bismuth copper scandium sulfide Bi2CuScS5 (space group Cmc2_1) by r2SCAN -> volume per atom 23.0 Å³/atom